First-principles data

crystal  space group  functional  remark  result  experimental value
Mg₂BeAs₂ (magnesium beryllium arsenide)  No. 156  r2SCAN+rVV10  -  V/N 19.2 Å³/atom  -
ThMn₂SnC (thorium manganese tin carbide)  No. 63  r2SCAN  -  V/N 18.4 Å³/atom  -
NH₄MnCl₃  No. 215  r2SCAN+rVV10  -  mass density 2.40 g/cc; energy relative to competing phases -1 meV per atom; cohesive energy per atom 3.42 eV per atom  NH4MnCl3 (cubic perovskite, Pm-3m): density 2.35 g/cm³ (298 K, pycnometry)
Li₄CoFe₃O₈ (lithium cobalt iron oxide)  No. 166  r2SCAN  -  magnetic moment per atom 0.00 μB per atom  -
Mg3B2N4  Ccce  r2SCAN  -  mass density 1.93 g/cc; energy relative to competing phases 44 meV per atom; cohesive energy per atom 5.16 eV per atom  -
intermetallic CsBaBi  No. 194  r2SCAN+rVV10  -  calculated band gap 0.73 eV  -
YHfF7  Cmcm  r2SCAN  -  mass density 5.04 g/cc; energy relative to competing phases 23 meV per atom; cohesive energy per atom 6.08 eV per atom  -
Be₂NiS₃ (beryllium nickel sulfide)  No. 131  r2SCAN  -  mass density 3.22 g/cc; energy relative to competing phases 54 meV per atom; cohesive energy per atom 4.44 eV per atom  -
KMg₂Zn₂P₃ (potassium magnesium zinc phosphide)  No. 166  LAK  -  calculated direct band gap 2.11 eV  -
CeMgGa  P-62m  r2SCAN  the magnetic order is undecided  maximum local magnetic moment 1.04 μB; μ_0M_s 0.00 T; absolute DOS spin polarization at EF 0.0 %  -
ReFeSi (rhenium iron silicide)  No. 63  r2SCAN  -  mass density 12.65 g/cc; cohesive energy per atom 5.79 eV per atom; N(EF) 0.56 per eV per atom  -
Cd₂TaO₃(BO₃)  No. 63  r2SCAN  -  calculated direct band gap 2.66 eV  -
K₂ZnPdF₆ (potassium zinc palladium fluoride)  No. 225  r2SCAN  -  mass density 4.19 g/cc; energy relative to competing phases 17 meV per atom; cohesive energy per atom 3.72 eV per atom  -
Li₁₁Ni₄Te₃O₁₉  No. 1  r2SCAN+U  -  V/N 9.4 Å³/atom  -
chalcopyrite magnesium germanium arsenide  -  HSE06  -  formation energy per atom -0.34 eV per atom  -
K2NbSbO6  Fm-3m  PBE  -  formation energy per atom -2.01 eV per atom  -
intermetallic Co₂TiGa  No. 225  r2SCAN  -  magnetic moment per atom 0.00 μB per atom  saturation moment per atom 0.2 μB (L2_1)
CdBrF  No. 62  HSEsol  -  calculated direct band gap 3.72 eV; mass density 5.12 g/cc  -
KVO2  I-42d  r2SCAN+U  -  maximum local magnetic moment 1.48 μB; μ_0M_s 0.37 T; lowest energy among non-FM spin configurations, referenced to FM 11.9 meV per magnetic atom  -
TiFeP  Pnma  PBE  -  V/N 12.3 Å³/atom  -
CsAu3Te2  P-3m1  HSE06  -  calculated band gap 2.47 eV  -
Ir₃In₃Si₄ (iridium indium silicide)  No. 229  PBE  -  mass density 9.67 g/cc; cohesive energy per atom 5.10 eV per atom; N(EF) 0.32 per eV per atom  -
Cs₃Si₅H  No. 194  r2SCAN+rVV10  -  mass density 2.77 g/cc; energy relative to competing phases 214 meV per atom; cohesive energy per atom 3.15 eV per atom  -
lithium hexafluorotantalate  No. 84  r2SCAN  -  magnetic moment per atom 0.00 μB per atom  -
MgVO4H2  P21/c  r2SCAN+D3  -  maximum local magnetic moment 0.81 μB; μ_0M_s 0.19 T; lowest energy among non-FM spin configurations, referenced to FM 1 meV per magnetic atom  -
K3AlF6  Fm-3m  r2SCAN0  -  calculated band gap 10.07 eV  -
Be2OF2  P-6m2  r2SCAN  -  V/N 8.7 Å³/atom  -
C₂H₄O₃Se  No. 2  r2SCAN+D4  -  V/N 10.7 Å³/atom  -
BaSrPtH₆ (barium strontium platinum hydride)  No. 55  r2SCAN  -  formation energy per atom -0.66 eV per atom  -
MnCrWO₆ (manganese chromium tungsten oxide)  No. 5  r2SCAN+U  -  mass density 6.84 g/cc  -
ZrTaO₃F₃  No. 146  r2SCAN  -  mass density 4.85 g/cc; cohesive energy per atom 6.68 eV per atom  -
FeHfTe (iron hafnium telluride)  No. 164  r2SCAN+rVV10  the magnetic order is undecided  maximum local magnetic moment 2.45 μB; μ_0M_s 0.00 T; absolute DOS spin polarization at EF 0.0 %; lowest energy among non-FM spin configurations, referenced to FM -3 meV per magnetic atom  -